Calculated properties

[DFT (r2SCAN)] hcp Ru Σ7 (21-30)[0001] symmetric tilt GB with Si at the boundary, solute coverage 1.64 atoms/nm² (remark: this method missed its lab check): segregation energy from its most stable site in bulk Ru (negative if bound) (most stable site) = -1.37 eV
[a mean-field microkinetic model on r²SCAN+rVV10//rev-vdW-DF2 (worse than guessing on published processes)] Rh(Me-amd)(CO)2-based thermal ALD of rhodium on rhodium (111) with H2O as the second reactant, doses: 10 Pa for 2 s then 100 Pa for 10 s, with 5 s purges, Me-amd: N,N'-dimethylacetamidinate (remark: this model missed its lab check; the model has no sink for the precursor's carbon, so any that stays limits growth; the slab's lower magnetic state isn't used; unlimited, CVD-like growth from an endless supply of gas, with solid C favoured): net Rh growth per cycle (400 °C) = 13 atoms/nm²
[HSE06-D3//r²SCAN+rVV10] AlMe2(OiPr) adsorbed on dried amorphous SiO2, with strained, exposed Si and 1.4 free OH per nm², coverage 0.69 per nm², intact (remark: the same calculation in r2SCAN+rVV10 missed its lab check; one small patch, and a learned potential made the glass; counts from the monomer, though the vapour can be largely dimers; the surface is metastable, as it has a lower form; at best metastable, as a reacted form is lower in r2SCAN+rVV10): adsorption energy (negative if bound) = -2.37 eV
[hybrid DFT (HSE06)] monoclinic zirconium(IV) oxide (No. 14), nitrogen-on-oxygen substitution, charge +2, spin 1/2, on the O site with 3 Zr at a mean 2.09 Å, about C1 symmetry, nucleus: Zr with 7 O at 2.03 to 2.29 Å, 3.12 Å from the atom with the most spin: quadrupole coupling eQVzz/h of ⁹¹Zr = -34.0 MHz, field-gradient asymmetry η = 0.71, net spin on the atom (in its Voronoi cell) = 0.011 electrons, net s spin on the atom (in its PAW sphere) = 0.003 electrons, net p spin on the atom (in its PAW sphere) = 0.001 electrons, net d spin on the atom (in its PAW sphere) = 0.006 electrons
[r²SCAN with semicore states] a-InGaZnO4 obtained at a quenching rate of 3 K ps⁻¹, O atom (bonded to 1 In, 1 Ga and 1 Zn at 1.87 to 2.06 Å), melt-quench model no. 3, without defects (remark: such values missed their lab check; a learned potential made the glass): quadrupole coupling C_Q of ¹⁷O = 4.36 MHz
[transition-state theory on rev-vdW-DF2//r²SCAN+rVV10] Si(100)-(2×1), with one H on each dimer atom, etch step (*Si)2(*SiH)SiCl + HF(g) → (*Si)2SiClF + *SiH2 (HF breaking the Si-Si dimer bond), 1.18 nm² cell (remark: r2SCAN+rVV10 missed its lab check on barriers): log10 of the rate of crossing the barrier in s⁻¹ (from the gas at 1 Torr, per free site, 25 °C) = -16.7, log10 of the rate of crossing the barrier in s⁻¹ (from the gas at 1 Torr, per free site, 250 °C) = -8.2, log10 of the rate of crossing the barrier in s⁻¹ (from the gas at 1 Torr, per free site, 600 °C) = -3.5, log10 of the rate constant of crossing the barrier in s⁻¹ (from the adsorbed state, 25 °C) = -12.0, log10 of the rate constant of crossing the barrier in s⁻¹ (from the adsorbed state, 250 °C) = -1.5, log10 of the rate constant of crossing the barrier in s⁻¹ (from the adsorbed state, 600 °C) = 4.2
[r²SCAN on r²SCAN+rVV10 geometries] Mo(110)-(2×1) with 0.5 ML of O in threefold hollow sites, C atom (in CO; bonded to O, and to 2 Mo of the surface) of reacted Mo(CO)6 (split into C5MoO5 (on Mo and O) and CO (on Mo)), surface concentration Γ = 0.89 nm⁻² (remark: other products may be lower): Bader charge of C (ground state) = 0.67 e, Bader charge of C (with the core hole, counting its charge) = -0.01 e, adsorbate's gain of Bader electrons with the core hole (which overstates the charge transfer) = 1.13
[DFT (r2SCAN)] amorphous In-Zn-O with In:Zn = 1:1, O atom (bonded to 2 In and 1 Zn; 3.77 Å from the defect) at an O vacancy (charge 0; the missing O was bonded to 4 In; nearest metals In at 1.9 Å, In at 2.1 Å, In at 2.2 Å, In at 2.4 Å and Zn at 3.5 Å) (remark: such values missed their lab check; a learned potential made the glass; it may ionize in a larger cell): quadrupole coupling C_Q of ¹⁷O = -3.35 MHz, field-gradient asymmetry η = 0.87
[DFT (r2SCAN)] m-hafnium(IV) oxide, calcium-on-hafnium substitution, M_tot = 0 μ_B at q = 0, M_tot = 1 μ_B at q = -1, metastable state at q = -1 (remark: one charge is never the lowest (negative U); one vibration describes it poorly; from an extrapolated curve; such values missed their lab check): Huang Rhys factor (charge 0, from the geometry of charge -1) = 60
[detailed balance with unit sticking on r²SCAN+rVV10//rev-vdW-DF2] CuI on Cu(111) (remark: the same calculation in rev-vdW-DF2 missed its lab check on binding energies): log10 of the desorption rate constant in s⁻¹ (200 °C) = -16.8, log10 of the desorption rate constant in s⁻¹ (300 °C) = -11.2, log10 of the desorption rate constant in s⁻¹ (400 °C) = -7.2
[DFT (LDA)] anatase TiO2 with 1 Sr for Ti and 2 Ta for Ti in 8 formula units, lowest arrangement found, stress-free, space group P1, the ideal anatase cell's axes a ≤ b, single domain at 0 K and fixed strain (remark: the same calculation in r2SCAN+rVV10 missed its lab check; the cell is polar, so this may be a frozen ferroelectric's response): permittivity between fields of ±1 MV/cm (along b) = 48.1, polarization induced by 1 MV/cm (along b, in the stiffer sense) = 3.97 μC/cm², energy density stored at 1 MV/cm (along b, in the stiffer sense) = 1.94 J/cm³, polarization induced by 1 MV/cm (along b, in the softer sense) = 4.37 μC/cm², energy density stored at 1 MV/cm (along b, in the softer sense) = 2.19 J/cm³
[scalar-relativistic Hartree-Fock] free pair of neutral fluorine and iridium atoms, lowest state found, head-on (180° c.m. scattering), c.m. energies (remark: not checked against measurements): distance of closest approach (at 1000 eV) = 0.504 Å, distance of closest approach (at 3000 eV) = 0.3433 Å
[rev-vdW-DF2//r²SCAN+rVV10] Cl-covered Ti(0001) (0.8 Cl atoms per nm² on the terrace), etch step *TiCl + *Cl → TiCl2(g) (the Ti is an adatom, and takes Cl from the terrace), 1.19 nm² slab cell (remark: not checked against measurements; its electronic state is in doubt; r2SCAN+rVV10's magnetism here may be an artefact): reaction energy (to the adsorbed products, before desorption) = 0.15 eV, reaction energy (to the adsorbed product in its lowest form found) = -0.04 eV
[rev-vdW-DF2] the reaction Al(C2H5)2(Cp)* → Al(C2H5)(Cp)* + C2H5* on Al-terminated Al3Ti(110) (remark: this method missed its lab check; the barrier may be far too high, as the path may not begin at the reactant's lowest pose; the saddle is mainly another motion than the bond's breaking): activation barrier from the adsorbed reactant = 0.61 eV, energy of the transition state relative to the gas-phase reactant = -0.50 eV
[DFT (r2SCAN)] amorphous Ga-Zn-O with Ga:Zn = 1:1, Zn atom (neighbours O at 2.03, 2.03, 2.03 and 2.18 Å; H at 1.81 Å; nearest metal Ga at 3.03 Å; 1.81 Å from the defect) at interstitial H (charge 0; as H on metal; nearest metals Zn at 1.7 Å, Zn at 1.8 Å, Ga at 3.2 Å, Ga at 3.3 Å and Ga at 3.3 Å) (remark: a learned potential made the glass; the structure isn't a minimum in HSE06; the isotropic part lacks core polarization; this form is never the stable one in HSE06): isotropic ⁶⁷Zn hyperfine coupling = 4.8 MHz, principal ⁶⁷Zn hyperfine value (smallest in size) = 0.1 MHz, principal ⁶⁷Zn hyperfine value (middle in size) = -4.8 MHz, principal ⁶⁷Zn hyperfine value (largest in size) = 19.0 MHz
[DFT (r2SCAN)] amorphous In-Ga-Zn-O (In:Ga:Zn = 1:3:6), Zn atom (bonded to 3 O and 1 H; to 4 O without the defect; 1.74 Å from the defect) at an O vacancy holding one H (charge +1; as H on metal; the missing O was bonded to 1 Ga and 3 Zn; nearest metals Zn at 1.8 Å, Zn at 1.9 Å, Zn at 2.3 Å, Ga at 2.8 Å and Zn at 3.3 Å) (remark: such values missed their lab check; a learned potential made the glass): quadrupole coupling C_Q of ⁶⁷Zn = -15.2 MHz, field-gradient asymmetry η = 0.85
[LAK on r²SCAN geometries] C2/m β-Ga2O3 with 8.33% Sn-for-Ga substitution (3.2×10²¹ dopants per cm³), charge-neutral periodic doping, site bonded to 6 oxygen atoms, cell fixed to the undoped r2SCAN lattice, dopant site symmetry m, no spin-orbit interaction (remark: the same calculation in HSE06 missed its lab check): optical effective mass of the electrons = 0.599 m_e, unscreened plasma energy = 2.70 eV
[DFT (r2SCAN)] amorphous In-Ga oxide (In:Ga = 3:1), O atom (bonded to 4 In at 2.07 to 2.60 Å), defect-free, quenched sample 2 (remark: such values missed their lab check; a learned potential made the glass; the sign means little, as η is near 1): quadrupole coupling C_Q of ¹⁷O = 2.93 MHz, field-gradient asymmetry η = 0.99
[hybrid DFT (HSE06)] an O vacancy with added N near the interface of amorphous SiO2 on amorphous InGaZnO4, 3.3 Å into the amorphous InGaZnO4 from interface 1 (remark: one site in one model; includes a wider rearrangement of the stack; a lower structure may be missing; the passivant doesn't stay bonded at the defect; an unsure charge correction; its depth differs with its charge; not checked against measurements): binding energy (positive if bound) relative to a free N atom (Fermi level at the VBM of amorphous InGaZnO4) = 6.49 eV, binding energy (positive if bound) relative to a free N atom (Fermi level at mid-gap of amorphous InGaZnO4) = 3.87 eV